Computed values

Measurements on undoped GeO2 (rutile, P42/mnm) find a band gap of 4.68 eV. At the DFT-PBEsol level, a neutral germanium vacancy defect (VGe) in rutile germania (24-atom supercell) (remark: doubtful: the moment doesn't fit the electron count, so bands are partly filled on this k-mesh) shows a calculated max. energy gap near E_F of 1.795 eV and a calculated highest occupied to lowest unoccupied eigenvalue gap of 0.000 eV. At the HSE03 level, a sheet of W2MoS6 shows a calculated max. energy gap near E_F of 2.082 eV and a calculated highest occupied to lowest unoccupied eigenvalue gap of 2.082 eV.